formula, space group, system, functional, result, lab value
LiHg4SbTe3, "P-43m, No. 215", -, r2SCAN+rVV10, compression modulus 41 GPa, -
Cr3B2, "P4/mbm, No. 127", -, r2SCAN, calculated band gap Eg 0.00 eV, "Cr3B2 (phase not stated): band gap = 0 eV (metallic, no gap)"
calcium metasilicate, "C2/c, No. 15", -, r2SCAN, G-modulus 44 GPa; elastic modulus (E) 112 GPa, -
FeSi3, "Cmmm, No. 65", -, r2SCAN, calculated band gap Eg 0.00 eV, -
Pb2Ni3O9 (310) surface, "I23, No. 197", -, r2SCAN, surface energy 0.81 J/m2, -
KSb, "P21/c, No. 14", -, diffusion Monte Carlo on cohesion (with LDA's fixed nodes), atomisation energy per atom calculated with diffusion QMC 2.27 eV atom⁻¹, -
Cu6ZnO4, "I222, No. 23", -, r2SCAN+U+rVV10, theoretical density 6.31 g/cm^3; energy above the convex hull of competing phases 54 meV atom⁻¹, -
caesium oxide (111) surface, "Fm-3m, No. 225", -, r2SCAN, surface energy 0.15 J/m2, -
ScCo2Ge, Fm-3m, "double counting: fixed, bands: pbesol, kelvin: 600", PBEsol+DMFT at 600 K with a fixed double counting, "smaller of the magnetic-ion shares of the valence and conduction band edge states in DMFT, taken as 0 when no gap exists or a wide band sets it 0.00 %", -
NbMoSn2, "I4/mmm, No. 139", -, r2SCAN, theoretical density 8.66 g/cm^3; energy above the convex hull of competing phases 122 meV atom⁻¹; E_coh 4.62 eV atom⁻¹; electronic density of states at the Fermi level N(EF) 0.41 per eV per atom, -
Ag4CoS3, "Pca21, No. 29", -, r2SCAN+rVV10, theoretical density 6.70 g/cm^3; energy above the convex hull of competing phases 37 meV atom⁻¹; E_coh 3.57 eV atom⁻¹; electronic density of states at the Fermi level N(EF) 0.05 per eV per atom, -
YMg3AsP2, "P3m1, No. 156", -, r2SCAN+rVV10, magnetic moment per atom 0.00 Bohr magnetons per atom, -
Cu3Ga2P4, R-3m, -, r2SCAN+rVV10, cell volume per atom 16.9 Å³ per atom, -
ordered Sc1.5In1.5NOF10, "P-1, No. 2", -, r2SCAN, theoretical density 3.73 g/cm^3; energy above the convex hull of competing phases -3 meV atom⁻¹; E_coh 4.66 eV atom⁻¹, -
Bi2Ni2S5, "C2/m, No. 12", -, r2SCAN, magnetic moment per atom 0.00 Bohr magnetons per atom, -
La2Ge2VN5, P-4, -, r2SCAN, cell volume per atom 15.8 Å³ per atom, -